1. half-Heusler LiInSi: r2SCAN+rVV10 atomic volume 20.0 A^3/atom
2. Be12SiB6 (Pmm2): DFT (r2SCAN) volumetric mass density 2.21 g cm⁻³, energy relative to the most stable decomposition products 85 meV atom⁻¹, E_coh 4.57 eV per atom, electronic density of states at the Fermi level N(EF) 0.11 per eV per atom
3. Bi2BeO4 (Fddd): B3LYP (remark: without LO-TO splitting) ω_max(Γ) 732 cm⁻¹
4. Cs2Ag3 (No. 71): DFT-PBEsol shear elastic modulus 12 GPa, Young's modulus 31 GPa
5. Tl3VO4 (No. 173): DFT (r2SCAN) r2SCAN electronic dielectric constant 5.21
6. Li2AgSb (F-43m): r2SCAN+rVV10 bulk modulus 53 GPa
7. AgVO3 (No. 69): DD-r2SCANH with spin-orbit coupling calculated bandgap 2.90 eV
8. PtSnO4 (No. 18): DFT (r2SCAN) bulk modulus 201 GPa
9. Cd2TeS (No. 115): hybrid DFT (HSE06) calculated Eg^dir 1.34 eV
10. LaAsSe (Pnma), temperature: 600, bands: hse06, carriers: electrons, doping: 19: AMSET without the carriers' screening of phonons (r2SCAN's bands fitted to HSE06's, with spin-orbit coupling) thermoelectric power from AMSET for 10¹⁹ electrons/cm³ at 600 K -352 μV K⁻¹, n-type PF_max at 600 K calculated with AMSET 22.2 μW/(cm K²), maximum n-type power factor along the best axis at 600 K (AMSET) 53.6 μW/(cm K²), n-type power factor anisotropy at 600 K (AMSET, best-axis peak over worst-axis value at the same doping) 19.0, maximum figure of merit zT under electron doping at 600 K using an assumed lattice thermal conductivity 0.81
11. AlB2-type ThSi2: r2SCAN, for the best-conducting or the mean polarisation (remark: above a zero of ε1 at 3.50 eV that is too damped to count) lowest plasmon excitation energy (polarization-averaged or polarized along the best-conducting direction) 15.60 eV
12. CuGa2 (No. 225): r2SCAN+rVV10 volumetric mass density 7.19 g cm⁻³, energy relative to the most stable decomposition products -20 meV atom⁻¹, E_coh 3.50 eV per atom, electronic density of states at the Fermi level N(EF) 0.29 per eV per atom